DFT results

| formula | symmetry | case | functional | result |
|---|---|---|---|---|
| Pt2Ga3 | P-3m1 | - | r2SCAN | mean absorption of a small sphere in water from 700 to 1350 nm 7.1 μm² per μm³; mean absorption of a small sphere in water from 400 to 700 nm 13.5 μm² per μm³ |
| Y₃C₂ | P3̄m1 | - | r²SCAN+rVV10 | mean absorption of a small sphere in water from 700 to 1350 nm 5.5 μm² per μm³; mean absorption of a small sphere in water from 400 to 700 nm 16.6 μm² per μm³ |
| Sc₂ZrS₄ | P4/mmm | - | r2SCAN | mean absorption of a small sphere in water from 700 to 1350 nm 24.3 μm² per μm³; mean absorption of a small sphere in water from 400 to 700 nm 13.1 μm² per μm³ |
| NiHgIn₄ | Cmmm | - | r2SCAN | mean absorption of a small sphere in water from 700 to 1350 nm 2.7 μm² per μm³; mean absorption of a small sphere in water from 400 to 700 nm 10.6 μm² per μm³ |
| Ca3Pt | P6322 | - | r2SCAN | mean absorption of a small sphere in water from 700 to 1350 nm 6.5 μm² per μm³; mean absorption of a small sphere in water from 400 to 700 nm 57.3 μm² per μm³ |
| AuGa₉ | R32 | - | r2SCAN | mean absorption of a small sphere in water from 700 to 1350 nm 1.6 μm² per μm³; mean absorption of a small sphere in water from 400 to 700 nm 6.6 μm² per μm³ |
| AgSnSb₃Te₃ | R3m | - | r²SCAN+rVV10 | mean absorption of a small sphere in water from 700 to 1350 nm 1.6 μm² per μm³; mean absorption of a small sphere in water from 400 to 700 nm 5.8 μm² per μm³ |
| PdTa₂Se₆ | C2/m | - | r²SCAN+rVV10 | mean absorption of a small sphere in water from 700 to 1350 nm 4.4 μm² per μm³; mean absorption of a small sphere in water from 400 to 700 nm 9.7 μm² per μm³ |
| TiSnSb | Fddd | - | r2SCAN | mean absorption of a small sphere in water from 700 to 1350 nm 4.4 μm² per μm³; mean absorption of a small sphere in water from 400 to 700 nm 10.3 μm² per μm³ |
| nickel diantimonide | Pnnm | - | r2SCAN | mean absorption of a small sphere in water from 700 to 1350 nm 3.8 μm² per μm³; mean absorption of a small sphere in water from 400 to 700 nm 9.7 μm² per μm³ |
| ZrRuRhCu | F-43m | wavelength: 633, thickness: 10 | r2SCAN | mean absorption of a small sphere in water from 700 to 1350 nm 3.8 μm² per μm³; mean ε2 of the transitions between bands from 800 to 2500 nm 73.8 |